Calculated properties

PbSeSnTe [P4/mmm, #123], under uniaxial strain of +2% in the [110] direction by DFT (LDA) => mean strain normal to the load axis -0.086 %
GeHfO<sub>8</sub>SiZr [I-4m2, #119], under uniaxial strain of -3% in the [110] direction by DFT (PBE) => mean strain normal to the load axis 1.087 %
AuCuIn<sub>8</sub>Mn<sub>2</sub> [P422, #89], under uniaxial strain of -2% in the [110] direction by DFT (PBE) => mean strain normal to the load axis 0.648 %
BaNiO3-type barium titanium sulfide, under uniaxial strain of +0.5% in the [1-100] direction by DFT (PBE) => mean strain normal to the load axis -0.119 %
PbSSeZn [P3m1, #156], under uniaxial strain of +1.5% in the [1-100] direction by PBE+D3(BJ) => mean strain normal to the load axis -0.420 %
Au<sub>3</sub>Pt<sub>4</sub> [R3m, #160], under uniaxial strain of +2% in the [0001] direction by DFT (LDA) => mean strain normal to the load axis -0.661 %
CuPt<sub>3</sub> [Pmmm, #47], under uniaxial strain of +1.2% in the [001] direction by DFT (PBE) (remark: doubtful) => mean strain normal to the load axis -0.460 %
Ru4GeSi3 [R3], +1.5% uniaxial strain along [0001] by DFT (PBEsol) => mean strain normal to the load axis -0.358 %